compound & symmetry & system & theory & remark & calculated E$_{gap}$ [eV] \\
\hline
Al$_{3}$Ni$_{2}$Cr & P4/mmm & -1% equibiaxial strain in (001) & PBEsol+DMFT & not the ground state & 0.00 \\
Ru$_{2}$PtCoSi$_{5}$ & P3m1 & - & r²SCAN+rVV10 & - & 0.00 \\
CuCo$_{2}$Zr$_{3}$ & P4/mmm & +0.5% equibiaxial strain in (001) & PBEsol & - & 0.00 \\
Pb3SnSeSTe2 & Pm, #6 & Pm-ordered, unlike-pair fraction 20% & HSE06 & doubtful: the k-points may have missed a band edge, or a crossing of bands & 0.92 \\
Co4PtPd2Ni3 & P4mm & at 5 GPa & HSE06 & - & 0.00 \\
AlGa$_{3}$N$_{3}$P & R3m & Cm ordering, 50% unlike pairs & HSE06 & - & 0.94 \\
Al$_{4}$Sc$_{2}$InN$_{7}$ & R3m & -1% equibiaxial strain in (0001) & GW (G0W0 from HSE06) & - & 2.99 \\
MnInAgTe$_{2}$ & I$\bar{4}$m2 & - & r²SCAN & - & 0.62 \\
Al$_{2}$BiLuO$_{6}$ & P4/mmm & - & TM & - & 2.96 \\
Sr$_{4}$SbAsBr$_{2}$ & I$\bar{4}$m2 & - & LDA & - & 0.98 \\
Mo$_{2}$W$_{2}$RuTa & I4/mmm & - & HSE06 & - & 0.00 \\
Zn$_{2}$CdSeTe$_{2}$ & P3m1 & -0.75% strain applied along the [11$\bar{2}$0] axis & PBEsol & doubtful: the gap is so narrow that the bands may be crossed or inverted & 0.13 \\
BaTa4C6 & P4/mmm & - & LDA & - & 0.00 \\
YbLaSe$_{2}$S & Cmc2$_{1}$ & +2.25% strain applied along the [010] axis & r²SCAN & doubtful: two programs disagree under PBEsol; 4f levels left out & 0.93 \\
Ge2Sb4SeTe7 & Pm & - & HSE06 & - & 0.38 \\
Cr$_{10}$WRe & P$\bar{1}$ & +1% equibiaxial strain in (001) & PBEsol & - & 0.00 \\
Ba3NaTa4Ir4 & I4mm & - & SG4 & - & 0.00 \\
NiCo & C2/m & - & PBEsol & - & 0.00 \\
Ag2Pd2SbAs & P4mm & on the lattice of Rh2Pd2SbAs & HISS & - & 0.00 \\
SrPtF6 & Fm-3m & +4.5% biaxial strain in the (001) plane & HSE06 & - & 4.74 \\
FePS$_{4}$ & C2/m & lattice fixed to that of FePSe$_{4}$ & r²SCAN+rVV10 & - & 0.46 \\
Mg$_{3}$BN$_{3}$ & P4/mmm & (100) plane strained biaxially by +1.5%, remaining dimensions unchanged & evGW@r²SCAN & - & 2.06 \\
CdMnSc$_{2}$C & P4/mmm & lattice fixed to that of Sc$_{2}$MnAuC & HSE06 & - & 0.00 \\
NaLaCa$_{2}$Se$_{4}$ & Cmmm & lattice fixed to that of Ca$_{2}$LaAgSe$_{4}$ & PBEsol & - & 1.69 \\